DFT results

Compound, System, Functional, Remark, Most stable charge state for EF at the valence band maximum of monolayer WSe₂ [e], Charge state with the lowest formation energy for EF at the CBM of ML WSe₂ [e]
interstitial H atom close to the interface of amorphous HfO₂ with single-layer WSe₂, "0.3 Å into the monolayer WSe2 from interface 1, bonded to 1 O at charge +1, bonded to 1 Hf at charge -1", TASK, one site in one model; shallow levels aren't counted; its depth differs with its charge, 1, -1